| Compound | Symmetry | System | Method | Remark | Result |
|---|---|---|---|---|---|
| NiAs-type NbS (11-20) surface | P6_3/mmc | 8.1 Å thick film | SG4 | - | N(E) within ~0.2 eV of EF 0.816 states/eV per atom |
| PtRh2 (110) surface | I4/mmm | 9.5 Å thick film | rev-vdW-DF2 | - | N(E) within ~0.2 eV of EF 1.777 states/eV per atom |
| Sc3Cu | Immm | (010) surface, 4.8 Å film | HSE06 | - | N(E) within ~0.2 eV of EF 1.385 states/eV per atom |
| Zn4Au2Zr3 (001) surface | C2/m | 7.0 Å thick film | HISS | - | N(E) within ~0.2 eV of EF 0.493 states/eV per atom |
| Fe4Ge | I4/m | - | PBEsol | - | N(E) within ~0.2 eV of EF 0.741 states/eV per atom; spin polarization near the Fermi level 14.87 %; G_Hill 79.92 GPa; VRH Young's modulus 211.7 GPa; elastic stiffness c11 301.6 GPa; elastic stiffness c12 128.9 GPa |
| Pd2Te2SeS (100) surface | P2_1 | 12.2 Å thick film | BEEF-vdW | - | N(E) within ~0.2 eV of EF 0.432 states/eV per atom |
| Rh2Co3 | I4/mmm | (101) surface, 10.3 Å film | WC | - | N(E) within ~0.2 eV of EF 1.418 states/eV per atom; spin polarization near the Fermi level -21.38 %; largest atomic spin magnetic moment 1.911 μB |
| Bi2AuPtBa | P2_1/m | - | OFR2 | - | N(E) within ~0.2 eV of EF 0.381 states/eV per atom |
| MnP-type RhSb | - | - | r2SCAN+SOC | - | N(E) within ~0.2 eV of EF 0.390 states/eV per atom |
| ZnCoMn2 | P4mm | - | HISS | - | N(E) within ~0.2 eV of EF 0.431 states/eV per atom; spin polarization near the Fermi level -48.66 %; largest atomic spin magnetic moment 3.772 μB |
| Sn2Rh2Sr (100) surface | I4/mmm | 6.6 Å thick film | HSE06 | - | N(E) within ~0.2 eV of EF 0.485 states/eV per atom |
| CuNiScMg (110) surface | F-43m | 4.4 Å thick film | LDA | - | N(E) within ~0.2 eV of EF 0.819 states/eV per atom |
| Mg3MoN3 | Cmcm | (001) surface, 11.1 Å film | v2-sregTM | - | N(E) within ~0.2 eV of EF 0.209 states/eV per atom |
| Sc2Pt2Ga | - | (100) film, about 8 Å thick (on the ordered crystal's own axes), with Al for the outermost Ga | PBEsol | - | N(E) within ~0.2 eV of EF 0.756 states/eV per atom |
| Ni2Co | - | slab cut parallel to the (001) plane, about 10 Å thick, with ruthenium in place of the outermost nickel | HSE03 | - | N(E) within ~0.2 eV of EF 0.415 states/eV per atom; spin polarization near the Fermi level -31.03 %; largest atomic spin magnetic moment 2.364 μB |
| CaAuGa | C2/m | (110) surface, 7.8 Å film | HSEsol | - | N(E) within ~0.2 eV of EF 0.559 states/eV per atom |
| beta-ZrSi | Cmcm | (100) surface, 7.5 Å film | HSE06 | - | N(E) within ~0.2 eV of EF 0.546 states/eV per atom |
| Ni4Pt5 | C2/m | - | HISS | - | N(E) within ~0.2 eV of EF 0.302 states/eV per atom; spin polarization near the Fermi level -30.15 %; largest atomic spin magnetic moment 1.476 μB |
| InCuLu | P-62m | - | PBEsol | doubtful | N(E) within ~0.2 eV of EF 0.397 states/eV per atom |
| AgBaF6 | R-3m | - | r2SCAN | - | N(E) within ~0.2 eV of EF 0.679 states/eV per atom |
| CaPdPtGe2 | I-4m2 | (100) surface, 8.6 Å film | r2SCAN+SOC | - | N(E) within ~0.2 eV of EF 0.480 states/eV per atom |
| Sc2Ge | P4/nmm | - | r2SCAN | - | N(E) within ~0.2 eV of EF 0.609 states/eV per atom |
| BiIrY (10-10) surface | P-62m | 6.6 Å thick film | r2SCAN | - | N(E) within ~0.2 eV of EF 0.639 states/eV per atom |
| Sc4SbTe3 (100) surface | I4/mmm | 5.8 Å thick film | r2SCAN+SOC | doubtful | N(E) within ~0.2 eV of EF 0.669 states/eV per atom |